DFT results

At the r2SCAN meta-GGA level, Cu4InGa in C2/m shows a field gradient Vzz (In) of -16.1 ×10²¹ V/m², a field gradient's asymmetry (In) of 0.75, a quadrupole coupling size (In) of 300 MHz, a highest NQR line (In) of 47.7 MHz, a field gradient Vzz (Ga) of -10.3 ×10²¹ V/m² and a field gradient's asymmetry (Ga) of 0.86.
At the r2SCAN meta-GGA level, Li2Rh3B2 in Pbam shows a field gradient Vzz (Li) of 0.14 ×10²¹ V/m², a field gradient's asymmetry (Li) of 0.53, a quadrupole coupling size (Li) of 0.139 MHz, a highest NQR line (Li) of 0.072 MHz, a field gradient Vzz (B) of -0.15 ×10²¹ V/m² and a field gradient's asymmetry (B) of 0.95.